Computed values

At the HSE06-D3(BJ)//r2SCAN+rVV10 level, the etch step (*O)3SiF + FNO(g) → (*O)2SiF2 + *ONO (FNO breaking the Si-O back bond) on SiO2(101) (α-cristobalite) with a surface hydroxyl density of 4.9 nm⁻² in the form of single silanols (periodic surface cell, 1.63 nm² in area) (remark: r2SCAN+rVV10 missed its lab check on barriers; a lower path may exist) shows an activation barrier (from the adsorbed state) of 1.00 eV, a transition-state energy (relative to the separated reactants) of 0.58 eV, a reverse barrier of 0.20 eV and an overall barrier (largest rise from any state to a later one) of 1.00 eV.
At the r2SCAN+rVV10 level, the reaction O-H* + Ti(NMe2)4 → O-Ti(NMe2)3* + HNMe2 (Ti(NMe2)4 = tetrakis(dimethylamido)titanium) on amorphous Al2O3 with 7.2 OH per nm² (1.11 nm² cell) (remark: this method missed its lab check on barriers; one patch of a glass that a learned potential made; other bonds change too; the slab has a lower form) shows an activation barrier (from the adsorbed state) of 0.34 eV and a transition-state energy (relative to the separated reactants) of -1.27 eV.
At the RPBE//r2SCAN+rVV10 level, the reaction PH2* → PH* + H* (decomposition of an adsorbed fragment; the group's H moves to a surface Si atom that is two bonds from its site, and its P atom bonds to a surface Si atom that is bonded to its site) at the two atoms of one dimer (Si-PH2 and Si-H) on otherwise clean Si(001)-2×1, strained by +1.5% in its plane (2.44 nm² cell) (remark: r2SCAN+rVV10 missed its lab check on barriers; a bare dimer is flat rather than buckled in some state; a spin crossing wasn't calculated; on this stretched face a flat dimer may be lower) shows an activation barrier of 1.04 eV and a reverse barrier of 0.90 eV.
According to rev-vdW-DF2//r2SCAN+rVV10, the reaction SiCl3CH3(g) → SiCl2CH3* + Cl* (dissociative adsorption) at two neighbouring top atoms (bare C and bare C) on otherwise H-terminated 4H-SiC(000-1) (slab model with a 0.98 nm² lateral cell) (remark: r2SCAN+rVV10 missed its lab check on barriers; a spin crossing wasn't calculated) has an activation barrier (from the adsorbed state) of 0.75 eV, a transition-state energy (relative to the separated reactants) of 0.32 eV, a reverse barrier of 2.93 eV and an overall barrier (largest rise from any state to a later one) of 0.75 eV.
According to r2SCAN+rVV10, the reaction N-H* + SiH3(NSi2H6) → N-SiH2(NSi2H6)* + H2 (first ligand exchange) on (0001) surface of β-Si3N4 covered by 6.0 NH2 and 6.0 NH per nm² (slab model with a 1.50 nm² lateral cell) (remark: this method missed its lab check on barriers) has an activation barrier (from the adsorbed state) of 1.18 eV, a transition-state energy (relative to the separated reactants) of 0.70 eV and a reverse barrier (from the adsorbed products) of 1.39 eV.
At the optB88-vdW//r2SCAN+rVV10 level, the reaction O-H* + RuO4 → O-RuO3(OH)* on amorphous HfO2 with 6.7 OH/nm² (1.19 nm² of surface per supercell) (remark: r2SCAN+rVV10 missed its lab check on barriers; a structure isn't fully relaxed; one patch of a glass that a learned potential made) shows an activation barrier (from the adsorbed state) of 1.41 eV.
At the r2SCAN+rVV10 level, the etch step (*Ge)(*GeH)(*Si)SiF + HF(g) + H2O(g) → (*Ge)(*Si)SiF2 + *GeH2 + H2O(g) (HF breaking the Si-Ge dimer bond, with H2O as the proton's relay) on Si0.5Ge0.5(100) 2×1 with a single H bonded to each dimer atom (Si site with initial d(Si–F) = 1.61 Å, d(Si–Si) = 2.36 Å, d(Si–Ge) = 2.39, 2.45 Å, 1.22 nm² supercell) (remark: this method missed its lab check on barriers; a higher saddle may lie on the way; a lower path may exist; one random arrangement of the alloy; the saddle covers only a later part of the step) shows an activation barrier (from the adsorbed state) of 0.83 eV and a transition-state energy (relative to the separated reactants) of -0.07 eV.
At the rev-vdW-DF2//r2SCAN+rVV10 level, the reaction PhCOOH → C7H5O2* + H* (by C-H scission; PhCOOH = benzoic acid) on clean Cu(111) surface (0.88 nm² of surface per supercell) (remark: r2SCAN+rVV10 missed its lab check on barriers) shows an activation barrier (from the adsorbed state) of 1.66 eV and a transition-state energy (relative to the separated reactants) of 1.00 eV.